Simulation summary

| crystal | case | functional | remark | result |
|---|---|---|---|---|
| NiAl(110) with 1.1 F per nm² on its terrace | etch step *Al + *F → AlF(g) (the Al is an adatom, and takes F from the terrace), 0.92 nm² cell | RPBE//r²SCAN+rVV10 | not checked against measurements; another form of the site takes a further ligand with no barrier | activation energy 0.04 eV; barrier for the reverse step, starting from the adsorbed products 1.48 eV; overall energy barrier, desorption included (largest energy rise from any state to any later state) 1.87 eV |
| otherwise clean Si(001)-2×1 | reaction PH2* → PH* + H* (decomposition of an adsorbed fragment; the group's H moves to a surface Si atom that is two bonds from its site, and its P atom bonds to a surface Si atom that is two bonds from its site) at the two atoms of one dimer (Si-PH2 and Si-H), 2.36 nm² cell | HSE06-D3(BJ)//r²SCAN+rVV10 | r2SCAN+rVV10 missed its lab check on barriers; a bare dimer is flat rather than buckled in some state; a spin crossing wasn't calculated | activation energy 1.16 eV |
| α-cristobalite SiO2(101) terminated by 4.9 non-geminal single silanol groups per nm² | reaction O-H* + SiPh(OMe)3 → O-SiPh(OMe)2* + MeOH (first ligand exchange), 1.63 nm² supercell | ωB97M-V//r²SCAN+rVV10 | r2SCAN+rVV10 missed its lab check on barriers; a higher saddle may lie on the way | activation energy from the adsorbed state 1.34 eV; transition-state energy relative to the separated reactants 0.13 eV; ΔE‡_rev (adsorbed products) 1.21 eV; overall activation energy, largest rise from any state to a later one, with desorption included 1.34 eV |
| model native oxide of Cu: Cu2O(100), bridging OH coverage 5.6 per nm² | reaction Ru(PhEt)(Et-chd) → Ru(PhEt)* + Et-chd (Ru(PhEt)(Et-chd) = (1-ethyl-1,4-cyclohexadiene)(ethylbenzene)ruthenium), surface cell area 1.43 nm² | r²SCAN+rVV10 | this method missed its lab check on barriers; a higher saddle may lie on the way; a lower path may exist; crowded by its periodic images | activation barrier from the adsorbed state 2.49 eV |
| Ge(100)-(2×1), with one H on each dimer atom | etch step (*Ge)2(*GeH)GeF + HF(g) → (*Ge)(*GeH)GeF2 + *GeH (HF breaking the Ge-Ge back bond), 1.28 nm² cell | HSE06-D3(BJ)//r²SCAN+rVV10 with a ωB97M-V cluster correction | r2SCAN+rVV10 missed its lab check on barriers | activation energy from the adsorbed state 1.93 eV; transition-state energy relative to the separated reactants 1.42 eV; reverse barrier 1.35 eV |
| non-crystalline Si3N4 with areal densities of 4.3 F and 4.3 NH per square nanometre | reaction N-H* + MoCl5 → N-MoCl4* + HCl, surface cell area 1.16 nm² | optB88-vdW//r²SCAN+rVV10 | r2SCAN+rVV10 missed its lab check on barriers; its edge-sharing tetrahedra may be unusually reactive; one patch of a glass that a learned potential made; the slab has a lower form | activation barrier from the adsorbed state 0.91 eV; transition-state energy relative to the separated reactants -0.12 eV |
| β-ZrF4 (100) facet | ligand transfer F* + AlCl(CH3)2 → Cl* + AlF(CH3)2, which hands Cl to a top Zr atom (originally bonded to 6 F), 1.54 nm² supercell | RPBE//r²SCAN+rVV10 | r2SCAN+rVV10 missed its lab check on barriers; a higher saddle may lie on the way; a lower path may exist | activation energy from the adsorbed state 0.20 eV; transition-state energy relative to the separated reactants -0.05 eV; barrier for the reverse step, starting from the adsorbed products 0.18 eV; overall energy barrier, desorption included (largest energy rise from any state to any later state) 0.43 eV |
| clean Si(001)-2×1 | reaction BH3(g) → BH2* + H* (dissociative adsorption; BH2 goes to the Ge atom and H to the Si atom) at the two atoms of one dimer (bare Si and bare Ge), 2.36 nm² cell | rev-vdW-DF2//r²SCAN+rVV10 | r2SCAN+rVV10 missed its lab check on barriers | activation energy from the adsorbed state 0.11 eV; transition-state energy relative to the separated reactants -1.47 eV |
| Si44N62H26 model of a-SiN:H with 20% hydrogen content | reaction Si-N + H2S → Si-SH + H-N of one molecule with one Si-N bond, at one 1.79 Å bond picked for a low transition state, for a low product and as typical, with the attacked Si bonded to 1 H and 3 N, and the leaving N to 1 H and 2 Si at angles of 109° and 136° to the bond | r²SCAN+rVV10 | barely checked against measurements; the glass is a bond-switching model; probably about 0.2 eV too low, to judge by coupled cluster on molecules | activation barrier ΔE‡ referenced to the molecule's most stable precursor state at the bond 0.18 eV |
| bare Pt(111) slab | reaction EtOH → OEt* + H* (by O-H scission; EtOH = ethanol), surface cell area 1.07 nm² | r²SCAN+rVV10 | this method missed its lab check on barriers; its electronic state is in doubt | activation barrier from the adsorbed state 0.84 eV; transition-state energy relative to the separated reactants 0.01 eV |
| amorphous HfO2 with 6.7 F per nm² | etch step *HfF4 + *O + HF(g) + HF(g) → *HfF4-F + *O-H + HF(g) (HF splitting its H-F bond over HfF4 and O, with a second HF as the proton's relay), at a site where one Hf atom starts bonded to O at 1.96, O at 2.03, O at 2.03, F at 2.16, F at 2.18, F at 2.25, F at 2.43 Å, 1.19 nm² cell | r²SCAN+rVV10 | not checked against measurements; a barrierless path may exist; a higher saddle may lie on the way; one patch of a glass that a learned potential made; one site of one small amorphous model; the saddle covers only a later part of the step; the saddle may be that of another motion; the surface is metastable, as it has a lower form | activation energy from the initial state 0.58 eV; transition-state energy relative to the separated reactants -1.78 eV |
| amorphous Al2O3 network | reaction Al-O + H2O → Al-OH + H-O of one molecule with one Al-O bond, at a typical 1.95 Å bond making Al–O–Al angles of 98° and 121°, target Al bonded to 5 O, leaving O to 3 Al | PBE0-D3(BJ) on r²SCAN+rVV10 geometries | barely checked against measurements; a learned potential made the glass; other bonds change too; probably about 0.2 eV too low, to judge by coupled cluster on molecules; the search is unsure in glasses with a metal; includes the molecule's move from another atom, where it may react more easily | activation barrier ΔE‡ referenced to the molecule's most stable precursor state at the bond 2.20 eV |
| strained Si0.75Ge0.25(001)-(2×1):H, lattice-matched in plane to Si (strain −1.0%) | reaction Ge2H6(g) + H* → GeH3* + GeH4(g) (exchange with a surface group; the molecule's Ge atom gives one of its own H atoms to the leaving group, and takes the surface's) at a surface Si atom, 2.36 nm² supercell | HSE06-D3(BJ)//r²SCAN+rVV10 | not checked against measurements; one random arrangement of the alloy; the saddle covers only part of the step | activation energy from the adsorbed state 1.75 eV; transition-state energy relative to the separated reactants 1.19 eV; ΔE‡_rev (adsorbed products) 1.69 eV; overall activation energy, largest rise from any state to a later one, with desorption included 1.75 eV |
| hydrogen-covered Si(001)-(2×1) surface, apart from the reaction site, with one antimony atom in the nearest equivalent top-layer site that has no bond to the reaction site | reaction Cl* + H* → HCl(g) (recombinative desorption) at the two atoms of one dimer (Si-Cl and Si-H), Sb without H, 2.36 nm² supercell | r²SCAN+rVV10 | this method missed its lab check on barriers; the saddle may be that of another motion | activation energy 2.81 eV; ΔE‡_rev (adsorbed products) 0.05 eV; overall activation energy, largest rise from any state to a later one, with desorption included 3.07 eV |
| amorphous InGaZnO4 network | reaction Zn-O + H2O → Zn-OH + H-O of one molecule with one Zn-O bond, attack on Zn with 4 O ligands, at one bond of length 1.97 Å selected for a low TS, leaving O attached to 2 Zn and 2 In at 84°, 113° and 166° relative to the bond | r²SCAN+rVV10 | barely checked against measurements; a learned potential made the glass; other bonds change too; probably about 0.2 eV too low, to judge by coupled cluster on molecules; the search is unsure in glasses with a metal; includes the molecule's move from another atom, where it may react more easily; the attacked bond doesn't fully break | activation barrier ΔE‡ referenced to the molecule's most stable precursor state at the bond 0.29 eV |
| Si(001)-2×1 surface with a single subsurface Ga atom beneath the reactive site, otherwise clean | reaction H* + H* → H2(g) (recombinative desorption) at the two atoms of one dimer (Si-H and Si-H), 2.36 nm² supercell | RPBE//r²SCAN+rVV10 | r2SCAN+rVV10 missed its lab check on barriers | activation energy 2.36 eV; ΔE‡_rev (adsorbed products) 0.71 eV |